Tl<sub>3</sub>RbCl<sub>4</sub> [#65]; r2SCAN+rVV10 shifted to the HSE06 gap; a-axis refractive index at 589 nm: 2.01; n<sub>b</sub>(589 nm): 2.02; c-axis refractive index at 589 nm: 2.01